Calculations on a Pb-for-Au substitution in K3Au3As2 in No. 166 (substitution level 1/12) with TM (remark: doubtful: it includes the strain energy of another functional's geometry) yield a substitution energy of 1.5 eV.

With DFT-r2SCAN, we obtain for a Ru-for-Cu substitution in stannite copper cadmium tin selenide (substitution level 1/8) (remark: doubtful) a net spin moment of the cell of 2.926 μB and a largest spin moment on one atom of 1.655 μB.